{"compound": "neutral Si–N hydrolysis of Si(NH₂)₂F-NH₂ (Si3N4 cluster model) in water", "system": "3 further explicit waters, in pure water, associative path", "method": "r2SCAN-D4/SMD//B3LYP-D4", "remark": "this method missed its lab check; ωB97M-V's Si-N barriers are far below those from measured etch rates", "effective activation Gibbs energy at 25 °C (maximum rise above the lowest preceding minimum, reactants included) [kJ/mol]": 41.9, "log₁₀(k_TST/s⁻¹) per bond (pure H₂O, 25 °C)": 5.5}